First-principles data

## Y8GeP3Te4 [R-3m]
r2SCAN+rVV10 results
L* (CIELAB colour): 61
color coordinate a*: 4
CIE 1976 b* coordinate: -3
metric chroma C*ab: 5

## BaYAgTe2S [Cmcm]
HSE06 hybrid DFT results
calculated electronic band gap: 1.55 eV

## Ba5IrIn [C2/c]
r2SCAN meta-GGA results
volume per atom: 48.5 Å3/atom

## Mg30ZnNbO32 [P4/mmm]
r2SCAN meta-GGA results
saturation magnetization: 0.058 T

## LaPd4Al [Cmmm]
r2SCAN meta-GGA results
per-atom electron population of the occupied La(5d) states: 1.9
centre of gravity of the occupied La 5d states with respect to the Fermi energy: -2.97 eV
per-atom electron population of the occupied La(4f) states: 0.2
centre of gravity of the occupied La 4f states with respect to the Fermi energy: -2.42 eV
per-atom electron population of the occupied Pd(4d) states: 9.3
centre of gravity of the occupied Pd 4d states with respect to the Fermi energy: -3.17 eV

## LaMg4Zn2 [Cmmm]
r2SCAN meta-GGA results
EFG Vzz (La): 8.85 ×10²¹ V/m²
EFG asymmetry parameter η at the La site: 0.05
modulus of the lanthanum nuclear quadrupole coupling e²Qq/h: 44.1 MHz
highest-frequency La NQR line: 9.44 MHz
EFG Vzz (Zn): -1.30 ×10²¹ V/m²
EFG asymmetry parameter η at the Zn site: 0.57

## Pd8PtAl2 [C2/m]
r2SCAN meta-GGA results
volume per atom: 14.7 Å3/atom

## HoPd2Ge [Pnma]
r2SCAN meta-GGA results
imaginary part of the dielectric constant due to interband transitions at 3 eV: 12
imaginary part of the dielectric constant due to interband transitions at 5 eV: 7.3

## ZrCo4Pt [F-43m]
r2SCAN meta-GGA results
net magnetic moment μ: 1.12 μ_B/atom

## Fe2NiCu [P4mm]
r2SCAN meta-GGA results
density of states at the Fermi level: 0.67 per eV per atom

## PbBi2F8 [C2/m]
r2SCAN shifted to the HSE06 gap + SOC results
refractive index (589 nm, 26° from c): 1.89
b-axis refractive index at 589 nm: 1.92
index of refraction at 589 nm along a principal axis tilted 14° from a: 1.93

## Na2MgThTe4 [P2/m]
r2SCAN+rVV10 results
tellurium 5p band centre (filled states only, valence band top at zero): -1.56 eV